We ran ωB97M-V//PBE0-D3(BJ) on the gas-phase reaction Ag(iPr-amd) + H2O → Ag(OH) + HiPr-amd (iPr-amd: N,N'-diisopropylacetamidinato) (remark: not checked against measurements; the saddle lies below the separated products; the reactants first form a complex; the barrier from the reactants' complex may be much higher) and found that its Gibbs energy of activation at 500 K and 1 bar (one step, from separated reactants) is 20 kJ/mol.